First-principles data

NaPdIO6 in P-31c / r2SCAN with spin–orbit coupling / spin splitting of the valence band: 0.00 meV / valence-band spin-splitting strength αv: 0.00 eV Å / magnitude of the conduction-band spin splitting: 0.00 meV / k-linear conduction-band spin-splitting coefficient: 0.00 eV Å
Sr5InGa5 in P-6m2 / DFT-r2SCAN / volume-normalized absorption cross section of a small nanosphere in water (400–700 nm): 20 μm²/μm³ / volume-normalized absorption cross section of a small nanosphere in water (700–1350 nm): 5.8 μm²/μm³